Simulation summary

1. subsurface oxygen occupying an interstitial position in Ir(111), the most weakly bound atom of an adsorbed layer of 15.5 O atoms/nm² (9 per cell), with the others left on the surface, most stable site up to 2.15 Å deep: RPBE on rescaled rev-vdW-DF2 geometries (remark: the same calculation in rev-vdW-DF2 missed its lab check on pure metals; metastable, as a structure with a displaced host atom lies lower; reference state: metastable, as a structure with a displaced host atom lies lower) ΔE vs. O(ads) 1.24 eV
2. substitutional Ta at the Ti site 0.6 Å below the Si/Ti-terminated C54-TiSi<sub>2</sub>(131) surface, axes a < b < c: r2SCAN+rVV10 on rescaled rev-vdW-DF2 geometries (remark: the same calculation in rev-vdW-DF2 missed its lab check on pure metals) substitutional energy of Ta at the Ti site (μ_Ta and μ_Ti from the pure solids) 0.32 eV, E<sub>segr</sub> from a like site at 4.6 Å depth to this site (negative if exothermic) 0.15 eV
3. clean m-HfO<sub>2</sub>(-111), etch step *HfBr + HBr(g) → *HfBr-Br + H (on 1 O), where Br is shared with Hf (HBr splitting its H-Br bond; once the site has reacted with 1 HBr), 1.31 nm² cell: HSE06-D3(BJ)//r2SCAN+rVV10 (remark: not checked against measurements; the saddle may be that of another motion) E<sub>a</sub> (relative to an intermediate) 0.37 eV, E<sub>TS</sub> − E<sub>separated</sub> reactants -0.46 eV
4. the reaction cyclo[C(CH2CH3)(SiI2)CHCHCHCH]* → (EtCp)* + SiI2* on Co/Si-terminated CoSi2(110): rev-vdW-DF2 (remark: not checked against measurements; an adsorbate has partly split) reaction energy for separately adsorbed reactants and products -0.06 eV
5. zircon-type ZrSiO<sub>4</sub>, Mn at an interstitial site: hybrid DFT (HSE06) (remark: a lower state may be missing; less sure for a partly filled d or f shell; a charge may not be stable; the carriers may be the host's own; the host's gap may be too narrow; this method missed its lab check) trap level E<sub>t</sub> − E<sub>v</sub> (0/3-) 6.29 eV, trap depth E<sub>c</sub> − E<sub>t</sub> (0/3-) 0.17 eV
6. hexagonal La2O3 in P-3m1, Fe on La's site, net spin 4 μB at charge -1 and 3 μB at charge -2: DD-r2SCAN (remark: it has rearranged away from the named sites) configuration coordinate displacement ΔQ for the -1/-2 transition 8.03 amu^½ Å, maximum atomic displacement between charge states -1 and -2 0.92 angstrom
7. Mg1 O1, migration of the S<sub>O</sub>–V<sub>O</sub> pair, path: the lowest for long-range travel, charge +2: hybrid DFT (HSE06) (remark: not checked against measurements) E<sub>m</sub> 2.42 eV, ΔV<sub>m</sub> (> 0 if the migration barrier rises under compression) 6.4 Å^3, minimum ∂E<sub>m</sub>/∂ε<sub>biax</sub> over orientations, (001) plane, tensile strain positive -97 meV/%, biaxial strain sensitivity of the activation energy for migration, (001) plane, tension positive, signed maximum over orientations -87 meV/%, lowest (signed) strain coefficient of the migration energy among orientations, under uniaxial tension along [110] -141 meV/%, max. dE_m/dε over orientations (uniaxial stress ∥ [110], tensile ε > 0) 48 meV/%
8. nitrogen-doped 2H-WS<sub>2</sub> (P63/mmc) at a doping level of 3.7×10²⁰ atoms/cm³ (1% S-site substitution), bulk layered crystal, periodic array of neutral dopants, at the undoped r2SCAN+rVV10 lattice, no spin-orbit coupling: r2SCAN on r2SCAN+rVV10 geometries (remark: not checked against measurements) number of free holes per dopant atom 1
9. Al1 N1, interstitial Al, net spin 1 μB at charge +2 and 0 μB at charge +1: r2SCAN + one-dimensional multiphonon theory with HSE06 coupling (remark: one charge is never the lowest (negative U); other routes probably dominate; such values missed their lab check badly, and real capture can be far faster) direct nonradiative multiphonon electron capture cross section at T = 300 K, initial charge state +2 1.6e-14 cm²
10. otherwise bare Ge(111) (2×2) adatom surface, reaction I* + H* → HI(g) (recombinative desorption) at an adatom and the nearest rest atom (Ge-I and Sn-H), 1.66 nm² cell: r2SCAN+rVV10 (remark: not checked against measurements) reaction energy including product desorption 1.33 eV, reaction energy, final state = products on the surface before desorption 0.98 eV, product desorption energy 0.35 eV
11. one excess H₂O, molecular or hydrolysed into two hydroxyls, in a-GaZnO (Ga:Zn = 1:2), mean over sites beside voids, Fermi level at the conduction band minimum, against water vapour: hybrid DFT (HSE06) (remark: a learned potential made the glass; not checked against measurements, and a related check on crystals missed; without dispersion) ΔH<sub>f</sub>, charge 0, as a pair of hydroxyls -1.12 eV, ΔH<sub>f</sub>, charge 0, as an intact molecule -0.69 eV
12. α-quartz SiO<sub>2</sub>, pair made of a Zr atom occupying a Si lattice site and a vacancy on the O sublattice, net spin 0 μB at charge +2 and 1 μB at charge +1, in a metastable form at charge +1: hybrid DFT (HSE06) (remark: it has rearranged away from the named sites; one charge is never the lowest (negative U); an unsure charge correction; one vibration describes it poorly; such values missed their lab check) Huang–Rhys factor in charge state +2, starting from the geometry of charge state +1 40, effective phonon energy ħΩ in charge state +2, along the +2/+1 configuration coordinate 25 meV, Huang–Rhys factor in charge state +1, starting from the geometry of charge state +2 67, effective phonon energy ħΩ in charge state +1, along the +2/+1 configuration coordinate 24 meV, emission FWHM at 0 K for hole capture in charge state +1 0.48 eV
13. Mg in place of one Si atom 0.4 Å below the Sc-terminated ScSi(010) surface, axes c < a < b: r2SCAN+rVV10 on rescaled rev-vdW-DF2 geometries (remark: the same calculation in rev-vdW-DF2 missed its lab check on pure metals) substitutional energy of Mg at the Si site (μ_Mg and μ_Si from the pure solids) 1.83 eV, E<sub>segr</sub> from a like site at 5.4 Å depth to this site (negative if exothermic) -0.65 eV
14. splitting of surface-bound PF into adsorbed fluorine and phosphorus atoms on Si-terminated Mo<sub>5</sub>Si<sub>3</sub>(110): harmonic transition-state theory on rev-vdW-DF2 (remark: this method missed its lab check on barriers) base-10 logarithm of the forward reaction rate constant in s⁻¹ at 200 °C 10.5, base-10 logarithm of the forward reaction rate constant in s⁻¹ at 300 °C 10.8, base-10 logarithm of the forward reaction rate constant in s⁻¹ at 400 °C 11.0, log10 of the reverse reaction rate per site in s⁻¹ at unit coverages and 300 °C 1.7
15. monoclinic ZrO2 in P21/c, Hf on Zr's site next to N on O's site, charge +4, at a 3-fold site of O, C1 symmetry, atom: the defect's N, with 2 O, 1 Hf and 1 Zr as neighbours: DFT (r2SCAN) highest single-atom vibrational wavenumber with all other atoms frozen 912 1/cm, Einstein wavenumber along the intermediate principal axis (all other atoms fixed) 757 1/cm, lowest vibrational wavenumber from the single-atom partial Hessian (all other atoms frozen) 310 1/cm
16. amorphous In-Zn mixed oxide with a molar In-to-Zn ratio of 1:1, O atom (neighbours Zn at 2.01 Å (which has 4 O), Zn at 2.04 Å (4 O), In at 2.13 Å (5 O), In at 2.15 Å (5 O); 3.94 Å from the defect) at an O vacancy holding one H (charge +1; as H on metal; the missing O was bonded to 3 In; nearest metals In at 1.9 Å, In at 2.3 Å, In at 2.6 Å, Zn at 3.3 Å and Zn at 3.3 Å): LAK ΔSCF on r2SCAN geometries (remark: not checked against measurements; a learned potential made the glass; includes a lasting rearrangement of the glass; without the cell's charged background, about 0.2 eV higher per unit of positive charge) O 1s binding energy relative to the average for oxygen in the defect-free film -0.20 eV
17. the gas-phase ligand exchange SiHCl3 + BBr3 → SiBrCl3 + BHBr2: PW6B95-D3(BJ)//ωB97X-D3(BJ) (remark: not checked against measurements) ΔH‡ (298 K, singlet path, vs. separated reactants) 96.3 kJ mol⁻¹
18. non-crystalline In–Ga–Zn oxide with [In]:[Ga]:[Zn] = 3:2:1, Zn atom (bonded to 5 O; to 4 O without the defect; 2.27 Å from the defect) at interstitial H (charge +1; as a hydroxyl; nearest metals Zn at 2.3 Å, Ga at 2.4 Å, In at 2.6 Å, Ga at 3.0 Å and In at 3.0 Å): LAK on r2SCAN geometries (remark: such values missed their lab check; a learned potential made the glass) zinc-67 quadrupolar coupling C_Q -11.9 MHz
19. cubic diamond (C), pair made of a substitutional Sn impurity and a single vacancy, charge +1, spin 1/2, about C2h symmetry, nucleus: C with 4 C at 1.54 to 1.55 Å, 2.41 Å from the atom with the most spin, mean of 2 alike: hybrid DFT (HSE06) ¹³C Fermi contact term a 12.3 MHz, b(¹³C) (where A∥ = a + 2b) 2.55 MHz, atomic spin population (Voronoi partitioning) 0.018 electrons, local s-channel spin population (PAW-sphere projection) 0.002 electrons, p-projected spin magnetization within the atom's PAW sphere 0.012 electrons
20. a-In<sub>2</sub>O<sub>3</sub>, O atom (bonded to 3 In; 3.38 Å from the defect) at interstitial H (charge +1; as a hydroxyl; nearest metals In at 2.6 Å, In at 2.7 Å, In at 2.8 Å, In at 2.9 Å and In at 2.9 Å): LAK on r2SCAN geometries (remark: such values missed their lab check; a learned potential made the glass) oxygen-17 quadrupolar coupling C_Q 3.85 MHz
21. hydroxylated wurtzite ZnO(0001), with 5.6 bridging OH per nm², surface O atom (bonded to H and Zn; accepting an H bond from O; 0.6 Å above the adsorbate-free surface's top heavy atom) beside reacted B2H6 (rearranged), coverage 0.92 per nm²: r2SCAN ΔSCF on r2SCAN+rVV10 geometries (remark: its lab check passed, but had no case like this; the slab has an unscreened polarization field; other products may be lower) final-state term of ΔE<sub>B</sub>(O 1s) relative to the substrate peak 1.41 eV
22. elementary step AlI<sub>3</sub>* → AlI<sub>2</sub>* + I* on Al<sub>3</sub>Ta(110) (Al termination) with CH<sub>3</sub>O pre-adsorbed at 8.6 per nm², 1.4 nm² cell: r2SCAN+rVV10//rev-vdW-DF2 (remark: the same calculation in rev-vdW-DF2 missed its lab check on clean surfaces' barriers; the layer has a lower arrangement that the search missed; the surface itself rearranges; only an estimate, as no saddle converged) E<sub>TS</sub> relative to the gas-phase reactant 0.38 eV
23. HfZrO4 in Pc, F on O's site next to Y on Zr's site, polar orthorhombic phase, Hf and Zr in alternate (001) planes, charge -1, spin 1/2, on the O site with 1 Hf and 2 Zr at a mean 2.11 Å, about C1 symmetry, nucleus: Zr with 6 O at 2.11 to 2.40 Å and 1 F at 2.19 Å, with the most spin: hybrid DFT (HSE06) (remark: hardly checked against measurements for such a metal; this charge is never the stable one; the orbital term is left out, and may be large; the isotropic part lacks core polarization) anisotropic component (A∥ − A<sub>iso</sub>)/2 of the ⁹¹Zr hyperfine tensor -13.4 MHz
24. alpha-Al<sub>2</sub>O<sub>3</sub>, pair made of a C atom occupying an O lattice site and an Y atom occupying an Al lattice site, charge 0, spin 1, about C1 symmetry, nucleus: Al with 5 O at 1.84 to 2.02 Å and 1 C at 2.10 Å, 2.1 Å from the atom with the most spin: PBEsol on HSE06 geometries ²⁷Al quadrupolar coupling constant -4.18 MHz, atomic spin population (Voronoi partitioning) 0.056 electrons
25. CCCHC(O)CO adsorbed on Rh(100): rev-vdW-DF2 nearest surface Rh distance from adsorbate C 1.95 angstrom, nearest surface Rh distance from adsorbate O 2.04 angstrom, longest carbon-carbon bond length in the adsorbate 1.51 angstrom, C–H bond distance in the adsorbate 1.10 angstrom, length of the longest C-O bond within the adsorbed species 1.30 angstrom
26. non-crystalline In–Ga–Zn oxide with [In]:[Ga]:[Zn] = 1:1:4, O vacancy holding one H (charge 0; as H on metal; the missing O was bonded to 1 Ga and 2 Zn; nearest metals Zn at 1.7 Å, Ga at 1.8 Å, Zn at 2.1 Å, Zn at 3.1 Å and Zn at 3.2 Å): DFT (r2SCAN) (remark: not checked against measurements; a learned potential made the glass; it may ionize in a larger cell; this form is never the stable one in HSE06) rms EPR linewidth ΔB<sub>rms</sub> (whole pattern, In, Ga and H hyperfine structure) 109.3 mT, standard deviation σ of the entire In, Ga and H hyperfine pattern in ESR after removing the nucleus with the largest contribution 17.2 mT, spin participation ratio (as a fraction of a cell of about 160 atoms) 0.036
27. the reaction Ni(CO)4* → Ni(CO)3* + CO* on Ni-terminated δ-Ni2Si(100) (axes b < a < c) precovered with 2.9 N(CH3)2 per nm², 1.05 nm² cell: harmonic transition-state theory on RPBE//rev-vdW-DF2 (remark: the layer rearranges into a higher form than its reference, and a lower one may exist; an adsorbed state may be short-lived; it may split as it lands; the saddle is mainly another motion than the bond's breaking; may be too fast, as any rise to the separated fragments isn't counted; the reactant is unbound in this method, so this means little) base-10 logarithm of the forward reaction rate constant in s⁻¹ at 200 °C 12.7, base-10 logarithm of the forward reaction rate constant in s⁻¹ at 300 °C 12.7, base-10 logarithm of the forward reaction rate constant in s⁻¹ at 400 °C 12.7
28. non-crystalline In–Ga–Zn oxide with [In]:[Ga]:[Zn] = 5:1:6, O atom (bonded to 1 In and 3 Zn; to 1 In and 2 Zn without the defect; 3.15 Å from the defect) at an O vacancy holding one H (charge -1; as H on metal; the missing O was bonded to 2 In and 2 Zn; nearest metals Zn at 1.8 Å, In at 1.9 Å, In at 1.9 Å, Zn at 2.5 Å and Zn at 3.1 Å): DFT (r2SCAN) (remark: such values missed their lab check; a learned potential made the glass; the structure isn't a minimum in HSE06; metals trap two of the electrons, and in HSE06 such forms are almost never as stable as charge +1) oxygen-17 quadrupolar coupling C_Q 4.36 MHz, η<sub>Q</sub> 0.59
29. Ge on Ru's site in amorphous Ru46W28N26, mean over sites: RPBE on r2SCAN geometries (remark: not checked against measurements; a learned potential made the glass; only 2 sites gave a value) substitution energy relative to bulk Ge and bulk Ru -0.07 eV
30. non-crystalline In–Ga–Zn oxide with [In]:[Ga]:[Zn] = 1:4:1, Ga atom (bonded to 4 O; 3.63 Å from the defect) at an O vacancy holding two H (charge 0; as two H on metals; the missing O was bonded to 1 In, 1 Ga and 2 Zn; nearest metals Zn at 1.9 Å, Zn at 2.0 Å, In at 2.2 Å, Ga at 2.3 Å and Ga at 3.6 Å): DFT (r2SCAN) (remark: not checked against measurements; a learned potential made the glass; includes a lasting rearrangement of the glass; with the core hole its sign may differ) Ga 1s XPS binding energy shift (initial-state approximation) referenced to the mean of all Ga sites in the defect-free film 0.24 eV, defect-induced initial-state shift in the Ga 1s binding energy of the same atom 0.28 eV
31. amorphous In-Ga mixed oxide with a molar In-to-Ga ratio of 1:5, Ga atom (bonded to 5 O at 1.86 to 2.13 Å), defect-free, quenched sample 7: r2SCAN with semicore states (remark: such values missed their lab check; a learned potential made the glass; the sign means little, as η is near 1) ⁷¹Ga quadrupolar coupling constant C_Q -15.1 MHz
32. HCl/Si(100) at a coverage of 6.8 HCl per nm² (starting from the clean p(2×2) buckled-dimer surface), recoil ejection of Si2HCl3 from the surface, kick along the outward normal to the group Si2HCl3 as a whole, which has 2 Si-Si bonds to the surface and whose Si lies 3.16 Å below the highest atom, 1.18 nm² cell at 0 K, one trajectory after a recoil of 23.22 eV: r2SCAN molecular dynamics potential energy change ΔV at 9.87 fs along the trajectory 0.79 eV, potential energy change ΔV at 20.24 fs along the trajectory 2.19 eV, potential energy change ΔV at 30.69 fs along the trajectory 3.50 eV, potential energy change ΔV at 41.23 fs along the trajectory 4.69 eV, potential energy change ΔV at 51.91 fs along the trajectory 5.64 eV, potential energy change ΔV at 64.59 fs along the trajectory 6.39 eV